crystal, space group, method, energy below which phonons contribute half of the electrical resistivity at 77 K [meV]
TbPdSn, "Pnma, no. 62", r2SCAN, 9.0
Y4PtGa12, "Im-3m, no. 229", PBEsol with spin–orbit coupling, 14
LaNiZn, "P-62m, no. 189", r2SCAN, 8.7
NbTe3, "Cmcm, no. 63", r2SCAN, 10
Ta2CrB2, "P4/mbm, no. 127", r2SCAN, 19
CaSb2, "P21/m, no. 11", PBEsol with spin–orbit coupling, 8.4
Ta3AlC2 MAX phase, -, r2SCAN, 16
ThPd2Si2, "I4/mmm, no. 139", r2SCAN, 12
Mg8Rh4B, "Fd-3m, no. 227", r2SCAN, 12
D023 ZrAl3, "I4/mmm, no. 139", r2SCAN, 21
BaBi3, "Pm-3m, no. 221", PBEsol with spin–orbit coupling, 3.8
DyAu2Si2, I4/mmm, r2SCAN, 8.6
tetragonal Mo5Si3, -, r2SCAN, 20
LiNi2P2, "I4/mmm, no. 139", r2SCAN, 16
HfRh3Zn2, "P-3m1, no. 164", r2SCAN, 15
η-AuSn4, "Ccce, no. 68", PBEsol with spin–orbit coupling, 6.3
HfZr2B6, "P6/mmm, no. 191", r2SCAN, 25
VWMo6, P4/mmm, r2SCAN, 23
MgPdBi, F-43m, r2SCAN, 10
Zr3P, P42/n, PBEsol, 16
SrIr2In2, "I4/mmm, no. 139", PBEsol with spin–orbit coupling, 7.9
Ba5Ga5Sn, "P-6m2, no. 187", PBEsol with spin–orbit coupling, 7.5
Y4AsPSe2, "P2/m, no. 10", r2SCAN, 16
Nb6Zn7, "R-3m, no. 166", r2SCAN, 18
CaCu4In, "F-43m, no. 216", r2SCAN, 13
SrAg2InGa, "Imm2, no. 44", r2SCAN, 6.8
TaRu3, "P-6m2, no. 187", r2SCAN, 12
AlB2-type HfB2, -, r2SCAN, 21
RhGa4Al, I4/mcm, r2SCAN, 12
Sc4GeTe3, Cmmm, PBEsol with spin–orbit coupling, 12
NiPdGe, P4/nmm, r2SCAN, 11
MgGa, "I41/a, no. 88", r2SCAN, 9.4